Calculations on an O atom (bonded to 1 Ga and 2 Zn; 2.55 Å from the defect) at an O vacancy holding one H (charge -1; as H on metal; the missing O was bonded to 3 Ga; nearest metals Ga at 1.5 Å, Ga at 1.9 Å, Ga at 2.0 Å, Zn at 2.5 Å and Zn at 3.4 Å) in gallium zinc oxide (amorphous, 1 Ga per 2 Zn) with HSE06 on r2SCAN geometries (remark: such values missed their lab check; a learned potential made the glass; it may ionize in a larger cell; metals trap two of the electrons, and in HSE06 such forms are almost never as stable as charge +1) yield a nuclear quadrupole coupling constant C_Q of ¹⁷O of 5.13 MHz.